A neutral vacancy on the P sublattice (site 2 of 6) in In3AlNP3 (R3m, No. 160) (48-site supercell) was studied in DFT (r2SCAN), where its avg. 1NN radial relaxation around the defect (+ outward, − inward) equals -0.128 angstrom and its largest displacement magnitude among host-lattice atoms equals 0.686 angstrom.

Within hybrid DFT (HSE06), a neutral Ca vacancy in CaMgIn (Pnma) (24-atom cell, from the pure elements) (remark: doubtful: it includes the strain energy of another functional's geometry) is found to have a formation energy of 2.31 eV.

A Se-on-I substitution (next to 2 Ga, 3 K and 1 Na) in potassium sodium gallium iodide (K2NaGaI4) (P2/m, No. 10) (12.5% Se doping) was studied in ωB97X (remark: doubtful), where its computed max. energy gap near EF equals 4.838 eV.

Within MS-PBEl, Ag2CdSiTe4 (I-42m, No. 121) is found to have a me* of 0.08 m_e.

CsLiCuAgBr4 (C2, No. 5) was studied in BLYP, where its harmonic average of the effective mass of holes over crystal directions equals 1.361 m_e and its ΔE_mix vs. I222 CsLiCu2Br4 and I222 CsLiAg2Br4 equals 2.077 meV/atom.

YbNi2B2C (I4/mmm) was studied in DFT (PBEsol), where its volume per atom equals 10.4 Å³ per atom.

the Ba-Mg-Al-Ga compound Ba2Mg2AlGa (Imma, No. 74) was studied in PET-OMAD-S (machine-learned potential), where its E_form equals -0.22 eV/atom.

Within optB88-vdW, a Ge-on-Sb substitution in zirconium gallium antimonide (Zr5Ga2Sb) (Fmmm, No. 69) (1 in every 4 substituted) is found to have a DOS within ~0.4 eV of EF of 1.165 states/eV per atom.

Within B3PW91, potassium oxide (K2O) (P-3m1, No. 164) is found to have a computed band gap of 1.74 eV.

A Pb-on-Ga substitution (next to 6 Ga, 1 Pd and 7 Ru) in Ru-Pd-Ga compound Ru5PdGa6 (C2/m, No. 12) (1 in every 12 substituted) was studied in optPBE-vdW (remark: doubtful: it includes the strain energy of another functional's geometry), where its substitution energy E_sub equals 2.16 eV.

A (010) thin film of Pd-Ag compound Pd5Ag (thickness ≈ 12 Å, Ni substituted for the outermost Pd) was studied in hybrid DFT (HSE06), where its DOS within ~0.2 eV of EF equals 0.331 states/eV per atom, its spin polarisation in the vicinity of the Fermi level equals -31.75 % and its max. atomic spin moment ms equals 1.042 Bohr magnetons.

Within DFT (r2SCAN), 4H hexagonal Ag (10-11) (d_slab = 9.0 Å) is found to have an E_surf of 1.00 J/m^2. Experiment gives Ag (Fm-3m) a mean surface energy of 1.13 J/m² (solid-vapor).